[r2SCAN on HSE06 geometries] m-hafnia, complex formed by Y incorporated on the Hf sublattice and W incorporated on the Hf sublattice, charge 0, spin 1/2, about C1 symmetry, nucleus: O with 1 W at 1.92 Å, 1 Hf at 2.10 Å and 1 Y at 2.34 Å, 1.92 Å from the atom with the most spin: quadrupole coupling eQVzz/h of ¹⁷O = -2.93 MHz, net spin on the atom (in its Voronoi cell) = 0.042 electrons
[DD-r2SCAN] β-gallium(III) oxide (C2/m), P incorporated on the O sublattice, 3-fold Ga-coordinated O site, mean distance 1.91 Å, total magnetic moment 1 μB for q = 0 and 0 μB for q = -1 (remark: one charge is never the lowest (negative U); such barriers missed their lab check, and real ones can be far lower): classical capture barrier from the configuration-coordinate curves (electron capture at charge 0) = 0.14 eV, Marcus capture barrier (electron capture at charge 0) = 0.13 eV
[HSE06] cubic diamond (carbon), complex formed by substitutional O and substitutional Be, total spin moment of 1 μB in the -1 charge state and 0 μB in the -2 charge state (remark: such values missed their lab check): relaxation energy (charge -1, from the geometry of charge -2) = 0.25 eV, Huang Rhys factor (charge -1, from the geometry of charge -2) = 3.4, effective phonon energy (charge -1, along the -1/-2 configuration coordinate) = 75 meV, relaxation energy (charge -2, from the geometry of charge -1) = 0.22 eV, Huang Rhys factor (charge -2, from the geometry of charge -1) = 3.1, effective phonon energy (charge -2, along the -1/-2 configuration coordinate) = 69 meV
[PBEsol] individual Bi atom on the (100) surface of Au (remark: the same calculation in r2SCAN+rVV10 missed its lab check on metal adatoms): adsorption energy from the free atom (negative if bound) = -3.848 eV
[harmonic transition-state theory on RPBE//rev-vdW-DF2] the reaction Rh(MeCp)* + O* → Rh(cyclo[C(CH2)CHCHCHCH])* + OH* on Rh(111) (remark: an adsorbate's ring lies on the surface, and has nearly left its metal; the barrier may be too low, as DFT didn't follow the whole path): log10 of the backward rate constant in s⁻¹ (300 °C, per site at unit coverages) = 11.5
[transition-state theory on r2SCAN+rVV10] amorphous SiO₂ at a free-OH density of 1.4 nm⁻², ligand transfer O* + SOBr2 → O-SOBr* + Br*, which hands Br to a top Si atom (originally bonded to 4 O), cell area 1.45 nm² (remark: not checked against measurements; a lower path may exist; one patch of a glass that a learned potential made; the barrier may be largely the molecule's release from another site; the site is in a strained three-membered ring; the surface is metastable, as it has a lower form): log10 of the rate of crossing the barrier in s⁻¹ (from the gas at 1 Torr, per free site, 150 °C) = -12.1, log10 of the rate of crossing the barrier in s⁻¹ (from the gas at 1 Torr, per free site, 250 °C) = -9.8, log10 of the rate of crossing the barrier in s⁻¹ (from the gas at 1 Torr, per free site, 350 °C) = -8.3, log10 of the rate constant of crossing the barrier in s⁻¹ (from the adsorbed state, 150 °C) = -7.4, log10 of the rate constant of crossing the barrier in s⁻¹ (from the adsorbed state, 250 °C) = -3.5, log10 of the rate constant of crossing the barrier in s⁻¹ (from the adsorbed state, 350 °C) = -0.8
[r²SCAN] tetragonal (P42/nmc) HfO₂ co-doped with 6.25 at.% La and 6.25 at.% V (cation basis), zero external stress, random alloy modelled by one Hf₂₈La₂V₂O₆₄ SQS (remark: not checked against measurements; the tetragonal cell is distorted, and is tetragonal only on average): theoretical band gap (counting any defect levels) = 2.68 eV
[PBEsol ΔSCF on r2SCAN+rVV10 geometries] W(110) with half a monolayer of O adsorbed at three-fold hollows in a (2×1) pattern, Cl atom (in Cl3Ti; bonded to Ti) of the adsorbed product of the step TiCl4 → TiCl3* + Cl*, coverage = 0.88/nm2 (remark: its lab check passed, but had no case like this; the product may have lower forms): core-level Cl 2p3/2 binding energy (from the Fermi level, calibrated to one measured line) = 198.30 eV
[PBEsol on rescaled r2SCAN geometries] ruthenium aluminide (RuAl) (Pm3̄m), cleavage along the (311) plane, cleavage between adjacent Ru and Al planes spaced 0.45 Å apart (remark: not checked against measurements; may be of another magnetic state): relaxed work of separation (both faces together, in the 1×1 cell) = 5.88 J/m², rigid work of separation (both faces together, unrelaxed) = 6.23 J/m², peak traction (in rigid separation, estimated at r2SCAN's peak opening) = 35.9 GPa
[LAK on r2SCAN geometries] amorphous In-Ga-Zn oxide (In:Ga:Zn = 2:1:1), O atom (bonded to 1 In and 2 Ga; 2.72 Å from the defect) at an O vacancy with one H 3.4 Å away (charge -1; as H on metal; the missing O was bonded to 3 In and 1 Zn; the metals nearest to the vacant site are Ga at 1.6 Å, In at 1.7 Å, In at 2.4 Å, Zn at 3.0 Å and In at 3.6 Å) (remark: such values missed their lab check; a learned potential made the glass; metals trap two of the electrons, and in HSE06 such forms are almost never as stable as charge +1): quadrupole coupling C_Q of ¹⁷O = 4.38 MHz
[harmonic transition-state theory on optB88-vdW//rev-vdW-DF2] bond cleavage in adsorbed MoOI₄ yielding MoOI₃* + I* on the Mo/Si termination of tetragonal MoSi₂(110) (remark: the same calculation in rev-vdW-DF2 missed its lab check on barriers): log10 of the forward rate constant in s⁻¹ (200 °C) = 11.3, log10 of the forward rate constant in s⁻¹ (300 °C) = 11.5, log10 of the forward rate constant in s⁻¹ (400 °C) = 11.6, log10 of the backward rate constant in s⁻¹ (300 °C, per site at unit coverages) = 6.2, log10 of the reaction probability per collision from the gas (300 °C) = 0.0
[HSE06] rhombohedral YOF (R-3m), Se on O's site (remark: a charge may not be stable; the carriers may be the host's own; the host's gap may be too narrow): transition level above valence band (0/-1) = 5.96 eV, transition level below conduction band (0/-1) = 0.68 eV, transition level above valence band (-1/-2) = 6.13 eV, transition level below conduction band (-1/-2) = 0.51 eV, transition level above valence band (-2/-3) = 6.43 eV, transition level below conduction band (-2/-3) = 0.21 eV
[r²SCAN] regular Si-O bond near the interface of HfO2/nitrided SiO2 on Si(001), 1.4 Å into the amorphous SiO2 from interface 2, the first interface of SiO2 with HfO2, total charge 0, reaction: among the atoms of Si-O + a free H atom, a step that breaks Hf-O and Hf-O and forms Hf-O, Hf-O, Hf-O and O-H (remark: one path at one site in one model; may include a change elsewhere in the stack; not checked against measurements): energy of the initial state relative to the neutral site alone and a free H atom = -0.10 eV
[rev-vdW-DF2] uncoated NiAl(110) substrate, ordered monolayer of the phosphonic acid C8H19O3P (R-PO(OH)2 → RPO3H* + ½ H2, R = octyl), molecular coverage 4.33 nm⁻², 1 per periodic cell (remark: this kind of calculation missed its lab check; such changes were mostly too negative): change in work function on coating = -1.92 eV
[r²SCAN] HZO (HfZrO₄) (Pc), complex formed by Sc incorporated on the Hf sublattice and La incorporated on the Zr sublattice, polar orthorhombic phase, Hf and Zr in alternate (001) planes, charge 0, atom: Sc with 7 O at 2.01 to 2.31 Å, part of the defect: Bader charge of Sc (ground state) = 2.09 e
[r2SCAN+rVV10] hexagonal wurtzite AlN(0001) slab between the Ti-terminated (111) surfaces of two TiN electrodes shorted together, 8 cation planes thick, rock-salt TiN strained to fit the film, abrupt single-domain model, with 1/3 N added for each outermost cation at its top interface, polarized away from the top interface (remark: not checked against measurements; sensitive to spin in the reference capacitor): shift of the top interface's electron barrier from the stoichiometric interface's = 0.84 eV